[r2SCAN meta-GGA] monoclinic V6Sr5O18 (space group Pc, no. 7): volume = 14 Å³ per atom
[HSE06 hybrid DFT] orthorhombic Fe2O3 (diiron trioxide) (space group Cmc2_1, no. 36): largest atomic moment = 3.66 μB, magnetisation = 0.00 T, lead of parallel spins over the best other order = -332 meV per magnetic atom [experiment: Fe2O3 (α, R-3c): ordered moment 4.9 μB (for Fe, 4.2 K); Fe2O3 (γ (maghemite)): saturation magnetisation 0.547 T]